First-principles data

PET-OMAD-S (machine-learned potential) gives HgPb4STe4 (R3m, No. 160) an E_f of -0.15 eV per atom.
PBEsol predicts that GaSbNAs (Pmn21, No. 31) has an E_f of 0.20 eV per atom.
HSE06 predicts that MoW2TiSi8 (Cmmm, No. 65) has an E_f of -0.43 eV per atom.
HSE06 gives Al3In2AsP4 (R3m, No. 160) an E_f of -0.54 eV per atom.
r2SCAN+rVV10 gives WNbSe4 (Cm, No. 8) an E_f of -0.69 eV per atom.
PBEsol gives PtBaTl2O4 (I-4m2, No. 119) an E_f of -1.06 eV per atom.
PBEsol gives Ni3Fe2Mn (P4/mmm, No. 123) an E_f of 0.08 eV per atom.
PBEsol predicts that IrNaSe2 (P-3m1, No. 164) has an E_f of -0.60 eV per atom.
PBEsol gives Rh4Zr4As3P (P-43m, No. 215) an E_f of -1.05 eV per atom.
PBEsol predicts that GaAuNi2 (P4/mmm, No. 123) has an E_f of -0.26 eV per atom.
In the lab, BN (phase not stated) shows a formation enthalpy of -60.7 kcal/mol (powder, 298 K, combustion calorimetry). HSE06 gives BN (P-6m2, No. 187) (remark: doubtful: it includes the strain energy of another functional's geometry) an E_f of -1.32 eV per atom.
r2SCAN+D3(BJ)-ATM gives Sb2OSe2 (Cmc21, No. 36) (remark: doubtful: it includes the strain energy of another functional's geometry) an E_f of -0.54 eV per atom.
r2SCAN predicts that NiRh2V (P4/mmm, No. 123) has an E_f of -0.34 eV per atom.
vdW-DF3-opt2 predicts that Zn2AuHf (F-43m, No. 216) has an E_f of -0.30 eV per atom.
rVV10 predicts that TiWSe2Te2 (P-6m2) has an E_f of -0.42 eV per atom.
r2SCAN predicts that BaTl2S4 (Cccm) has an E_f of -0.93 eV per atom.
r2SCAN predicts that Pd5Os (Cmmm, No. 65) has an E_f of 0.18 eV per atom.
MACE-MPA-0 (machine-learned potential) gives Pb5S2Se3 (I4/mmm, No. 139) an E_f of -0.56 eV per atom.
optB88-vdW gives Pt2TiS2Se4 (P3m1, No. 156) (remark: doubtful: it includes the strain energy of another functional's geometry) an E_f of -0.68 eV per atom.
r2SCAN+SOC predicts that Mo2ZrC (P63/mmc, No. 194) has an E_f of -0.06 eV per atom.
PBEsol gives YCaPS (R3m, No. 160) an E_f of -1.87 eV per atom.
HSE06 predicts that CsBi2F7 (Cmmm) has an E_f of -2.57 eV per atom.
PBEsol gives BeMgCd4Se5Te (Cm, No. 8) an E_f of -0.61 eV per atom.
rVV10 predicts that Bi2OTe2 (C2/m, No. 12) has an E_f of -0.54 eV per atom.